First-principles data

cubic Cs2ThI6 (space group Fm-3m, No. 225) by HSE06 -> formation energy -1.68 eV atom⁻¹
monoclinic La2Co7PtSi2 (space group C2/m, No. 12) by PBEsol -> formation energy -0.41 eV atom⁻¹
tetragonal Bi8O8Te3S (space group P4/mmm, No. 123) by MACE-MPA-0 (machine-learned potential) -> formation energy -1.04 eV atom⁻¹
trigonal Sc3HfC2S2 (space group P3m1, No. 156) by r²SCAN -> formation energy -1.60 eV atom⁻¹
orthorhombic ordered Ga0.75Al0.25P0.5Sb0.5 (space group Pmm2, No. 25) by PBEsol -> formation energy -0.21 eV atom⁻¹
KBH4 (space group P42/nmc) by LDA (remark: doubtful: it includes the strain energy of another functional's geometry) -> formation energy -0.46 eV atom⁻¹; vs measured: KBH4 (Fm-3m): formation enthalpy = -227.4 kJ/mol (298 K)
monoclinic ordered Sr1.5Ca0.5YO3 (space group Cm, No. 8) by MACE-MPA-0 (machine-learned potential) -> formation energy -2.90 eV atom⁻¹
trigonal Ba3P2O2Se6 (space group P-3m1, No. 164) by MS1 -> formation energy -1.63 eV atom⁻¹
monoclinic Ag2SiTe3 (space group P2_1/c, No. 14) by WC (remark: doubtful: it includes the strain energy of another functional's geometry) -> formation energy -0.02 eV atom⁻¹
hexagonal Ti4C2PSe (space group P-6m2, No. 187) by r2SCAN+SOC (remark: doubtful: it includes the strain energy of another functional's geometry) -> formation energy -1.21 eV atom⁻¹
tetragonal BaY4In5 (space group P4/mmm, No. 123) by PET-MAD-S 1.6 (machine-learned potential) -> formation energy -0.61 eV atom⁻¹
Zr5Ti3Cd4Au4 (space group Pm) by r²SCAN -> formation energy -0.29 eV atom⁻¹